First-principles data

| Crystal | Space group | Functional | Result |
|---|---|---|---|
| KLaO6Ti2 | No. 225 | BLYP | average volume per atom 12.5 Å3/atom |
| ordered In0.5Ga0.5P | No. 156 | PET-MAD-S 1.6 (machine-learned potential) | bulk modulus B 71 GPa |